Computed values

1. Cu2V3(P5TeO20)(PO4) (P1): r2SCAN+U nearest neighbours (P–O) 1.50 Å, nearest neighbours (V–O) 1.83 Å, nearest neighbours (Cu–O) 1.93 Å, nearest neighbours (O–Te) 1.98 Å
2. Sc2NbRu3 (Cmmm): DFT-r2SCAN field gradient Vzz (Sc) -0.39 ×10²¹ V/m², field gradient's asymmetry (Sc) 0.01, quadrupole coupling size (Sc) 2.09 MHz, highest NQR line (Sc) 0.448 MHz, field gradient Vzz (Nb) 2.46 ×10²¹ V/m², field gradient's asymmetry (Nb) 0.29
3. SmF3 (Pnma): DFT-r2SCAN (remark: 4f levels left out) gap slope with pressure 49.4 meV/GPa, calculated gap slope with log volume -6.20 eV, calculated least direct gap slope with log volume -6.13 eV, hydrostatic bulk modulus 125 GPa
4. NaTi2SbO6 (P4mm): r2SCAN shifted to the HSE06 gap refractive index at 589 nm (across c) 2.15, refractive index at 589 nm (along c) 2.22
5. Hf2Ni2Pt (P4/mbm): DFT-r2SCAN wavelength (dip in reflectance) 450 nm, reflectance (dip in reflectance) 43 %
6. C6H6N2O (P2_1/c): r2SCAN+rVV10 shifted to the HSE06 gap refractive index at long wavelengths 1.74, electronic permittivity 3.04, refractive index at 589 nm 1.78, birefringence at long wavelengths 0.264, birefringence at 589 nm 0.286, Abbe number 28
7. CaInBi4 (Cmcm): r2SCAN+rVV10 interband ε2 (0.5 eV) 127, interband ε2 (0.75 eV) 84, interband ε2 (1 eV) 54, interband ε2 (1.25 eV) 41, interband ε2 (1.5 eV) 25, interband ε2 (2 eV) 13
8. Ni5Ir (Cm): DFT-r2SCAN net moment 0.7 μB/atom